According to r2SCAN meta-GGA, monoclinic CrFe2Co2B5 (space group P21/m) has a calculated density of 7.01 g/cc, an energy above the lowest-energy combination of other phases of 25 meV/atom, a cohesive energy per atom of 5.60 eV/atom and an electronic DOS g(EF) of 0.32 per eV per atom.

At the r2SCAN meta-GGA level, hexagonal Hf2OsAl3 (space group P63/mmc) (nonmagnetic calculation) shows a formation energy per atom of -0.64 eV/atom.

At the G0W0 from r2SCAN level, orthorhombic Na2GeO3 (space group Cmc21) (start: r²SCAN) shows a smallest direct energy gap from single-shot GW with r²SCAN orbitals and eigenvalues of 6.58 eV and a minimum direct gap minus fundamental gap from G0W0 on top of r2SCAN of 0.25 eV.

According to r2SCAN meta-GGA, rhombohedral CuRhSe2 (space group R3m) has a cell volume per atom of 18.7 Å^3/atom.

At the r2SCAN meta-GGA level, hexagonal Mn4FeSb5 (space group P63/mmc) shows a cell volume per atom of 21.2 Å^3/atom.

At the r2SCAN meta-GGA level, tetragonal ScNbIn2 (space group P4/mmm) shows a calculated density of 7.40 g/cc, a cohesive energy per atom of 4.11 eV/atom and an electronic DOS g(EF) of 0.349 per eV per atom.

At the r2SCAN meta-GGA level, ScMnGe (space group P4/nmm) shows a cell volume per atom of 17.4 Å^3/atom.

According to DFT (PBE), tetragonal Rb2NpO4 (space group I4/mmm) has a calculated minimum vertical gap between the valence and conduction bands of 0.68 eV.

At the DFT (PBE) level, monoclinic Y5Mo2O12 (space group C2/m) shows a formation energy per atom of -3.08 eV/atom.

At the r2SCAN+rVV10 level, trigonal Pb3La2Cl12 (space group P-3) (nonmagnetic calculation) shows a calculated density of 4.95 g/cc and a cohesive energy per atom of 4.08 eV/atom.

At the r2SCAN meta-GGA level, tetragonal BaFeO4 (space group I41/a) shows a total magnetic moment per atom of 0.00 μB per atom.

According to r2SCAN meta-GGA, rhombohedral Sr3CaSi8 (space group R32) has a formation energy per atom of -0.41 eV/atom.

According to r2SCAN meta-GGA, TaP (space group I41md) has a rigidity modulus of 128 GPa and a Young's modulus E of 320 GPa.

At the r2SCAN meta-GGA level, hexagonal ZrCu2Be3 (space group P6/mmm) shows a cell volume per atom of 11.7 Å^3/atom.

At the r2SCAN meta-GGA level, tetragonal ThCo2Si2 (space group I4/mmm) shows a calculated density of 8.62 g/cc, an energy above the lowest-energy combination of other phases of -110 meV/atom, a cohesive energy per atom of 5.69 eV/atom and an electronic DOS g(EF) of 0.52 per eV per atom.

At the HSE06 hybrid DFT level, GaCrSe3 (space group Pnma) shows a calculated minimum vertical gap between the valence and conduction bands of 1.98 eV.

According to r2SCAN+rVV10, CuScS2 (space group P3m1) has a formation energy per atom of -1.50 eV/atom.

According to r2SCAN+U, monoclinic KAgV2O6 (space group C2/c) has a total magnetic moment per atom of 0.00 μB per atom.

At the r2SCAN+rVV10 level, rhombohedral InSCl (space group R3m) shows a calculated density of 4.11 g/cc, an energy above the lowest-energy combination of other phases of 18 meV/atom and a cohesive energy per atom of 3.41 eV/atom.

According to r2SCAN meta-GGA, orthorhombic Na3AlP2 (space group Ibam) has an ε_elec from r2SCAN of 5.68.

According to a learned potential, which relaxed it where DFT didn't, Li4Ca13Mg2 (space group Immm) has a volume of the structure optimised with an ML potential alone of 36.36 Å^3/atom, a ΔEf (MLIP-only relaxation) of 0.031 eV/atom and a ML-predicted energy above hull at the ML-relaxed geometry of 62 meV/atom.

According to r2SCAN+U, tetragonal Li2Mn2(SO4)3 (space group I-4) (element: Li) has a mean binding energy of lithium in the compound of 4.38 eV/atom, a V_avg for 100% Li extraction of 4.38 V, a relative volume increase over the lattice with all lithium extracted of 9.4 % and a V_avg for complete Li removal of 4.38 V.

According to DFT (PBE), orthorhombic EuNi5P3 (space group Cmcm) has a calculated density of 7.37 g/cc, a cohesive energy per atom of 4.79 eV/atom and an electronic DOS g(EF) of 0.62 per eV per atom.

According to r2SCAN meta-GGA, monoclinic SmAu2Ge2 (space group P21/m) (remark: 4f levels left out) has a calculated E_gap of 0.00 eV.